DFT results

| Compound | Symmetry | System | Functional | Volume per atom [Å^3/atom] |
|---|---|---|---|---|
| ordered CsRbAgP0.5As0.5 | Pm, no. 6 | - | r2SCAN | 34 |
| Ni8Pt2Co | C2/m, no. 12 | - | PBEsol | 11 |
| ordered GaP0.875Sb0.125 | I-42m, no. 121 | -1.6% (001) biaxial strain | HSE06 | 21 |
| ordered Hf0.5Ti2.5Sn2 | P4/m, no. 83 | - | PET-OMat-S (machine-learned potential) | 20 |